| Compound | Space group | Theory | Remark | Result |
|---|---|---|---|---|
| RbMn3AlO8 | R-3m | r²SCAN+rVV10 | the magnetic order is undecided | maximum local magnetic moment 2.55 μB; net magnetization 0.56 T; energy of the lowest non-ferromagnetic order relative to the ferromagnetic state 0.0 meV per magnetic atom |
| monoclinic V3Sc2Si4 | P21/c | r2SCAN meta-GGA | - | maximum local magnetic moment 0.57 μB; net magnetization 0.00 T; Fermi-level spin polarization magnitude 0.0 % |
| orthorhombic TiSBr | Pmmn | r²SCAN+rVV10 | - | maximum local magnetic moment 0.52 μB; net magnetization 0.00 T; Fermi-level spin polarization magnitude 0.0 %; energy of the lowest non-ferromagnetic order relative to the ferromagnetic state -12 meV per magnetic atom |
| triclinic UXeF9 | P-1 | r²SCAN+D4 | - | maximum local magnetic moment 0.85 μB; net magnetization 0.00 T; energy of the lowest non-ferromagnetic order relative to the ferromagnetic state -1 meV per magnetic atom |
| trigonal PdMnF6 | P312 | r²SCAN+U | - | maximum local magnetic moment 3.98 μB; net magnetization 0.00 T; energy of the lowest non-ferromagnetic order relative to the ferromagnetic state -20.5 meV per magnetic atom |
| monoclinic Mn2NaAsS | P2/m | r2SCAN meta-GGA | - | maximum local magnetic moment 4.05 μB; net magnetization 0.00 T; energy of the lowest non-ferromagnetic order relative to the ferromagnetic state -324 meV per magnetic atom |
| RuBr2F2 | Cmmm | r²SCAN+rVV10 | - | maximum local magnetic moment 1.09 μB; net magnetization 0.00 T; energy of the lowest non-ferromagnetic order relative to the ferromagnetic state -31 meV per magnetic atom |
| tetragonal FeLaNaN2 | I4mm | r2SCAN meta-GGA | - | maximum local magnetic moment 2.85 μB; net magnetization 0.00 T; Fermi-level spin polarization magnitude 0.0 %; energy of the lowest non-ferromagnetic order relative to the ferromagnetic state -6 meV per magnetic atom |
| monoclinic KTcO5As | C2/c | r2SCAN meta-GGA | - | maximum local magnetic moment 1.19 μB; net magnetization 0.24 T |
| monoclinic MnAs2O6 | C2/c | r²SCAN+U | - | maximum local magnetic moment 4.21 μB; net magnetization 0.00 T; energy of the lowest non-ferromagnetic order relative to the ferromagnetic state -6.3 meV per magnetic atom |
| LaYbAs | I4/mmm | r²SCAN+rVV10 | - | maximum local magnetic moment 0.07 μB; net magnetization 0.00 T; Fermi-level spin polarization magnitude 0.0 %; energy of the lowest non-ferromagnetic order relative to the ferromagnetic state -10 meV per magnetic atom |
| Ca2FeNbO6 | R3 | r²SCAN+U | - | maximum local magnetic moment 3.97 μB; net magnetization 0.00 T; energy of the lowest non-ferromagnetic order relative to the ferromagnetic state -19 meV per magnetic atom |
| trigonal PdCoS2Br2 | P-3m1 | r²SCAN+rVV10 | the magnetic order is undecided | maximum local magnetic moment 2.55 μB; net magnetization 0.27 T; energy of the lowest non-ferromagnetic order relative to the ferromagnetic state 0.0 meV per magnetic atom |
| orthorhombic FeMn2Cl6 | Pbcn | r²SCAN+U | - | maximum local magnetic moment 4.48 μB; net magnetization 0.00 T; energy of the lowest non-ferromagnetic order relative to the ferromagnetic state -31 meV per magnetic atom |
| trigonal VTiCs2Br6 | P-3m1 | r²SCAN+U+rVV10 | - | maximum local magnetic moment 2.56 μB; net magnetization 0.00 T; energy of the lowest non-ferromagnetic order relative to the ferromagnetic state -1 meV per magnetic atom |
| Mn5F12 | P-1 | r2SCAN meta-GGA | - | maximum local magnetic moment 3.90 μB; net magnetization 0.00 T; Fermi-level spin polarization magnitude 0.0 %; energy of the lowest non-ferromagnetic order relative to the ferromagnetic state -4 meV per magnetic atom |